low-density non-crystalline InGaZnO4 (mass density 4.75 g/cm³), Zn atom (bonded to 4 O at 1.95 to 2.00 Å), sample 5, generated by quenching, no defect introduced | HSE06 on r2SCAN geometries (remark: such values missed their lab check; a learned potential made the glass) | quadrupole coupling C_Q of ⁶⁷Zn: 19.1 MHz